First-principles data

* PbNb2O6 (R3m), no spin: r²SCAN+rVV10 E_f -2.58 eV per atom
* 9R-BaMnO3 (R-3m): r²SCAN+U E_f -2.54 eV per atom
* Ba2Os3Si5 (Ibam): DFT-r2SCAN E_f -0.24 eV per atom
* YCd2ZnP3 (P63/mmc): DFT-PBEsol E_f -0.55 eV per atom